Computed values

Ruddlesden-Popper Ca3Ti2O7 (gap: HSE06, wavelength: 589, thickness: 500) was studied in r²SCAN, where its theoretical Kane energy of the transition across the least direct gap equals 0.02 eV.

Within r²SCAN+rVV10, CuGePSe [Pca21, orthorhombic] is found to have a density of 5.10 g/cm³, an energy above competing phases of 5 meV/atom and a cohesive energy of 3.82 eV/atom.